Computed values

bare monoclinic HfO2(001), surface Hf atom (bonded to 6 O and H; 1.0 Å below the adsorbate-free surface's top heavy atom) beside reacted SiH3(NiPr2) (split into C6H16NSi (on Hf and O) and H (on Hf)), coverage 0.95 per nm² | PBEsol ΔSCF on r2SCAN+rVV10 geometries (remark: its lab check passed, but had no case like this; the surface is metastable, as it has a lower form; its calibration, in a metal, may not carry over; other products may be lower; less sure for a transition metal in a compound) | Hf 4f7/2 binding energy (referenced to the vacuum level of the adsorbate-free surface, calibrated to one measured line) 21.53 eV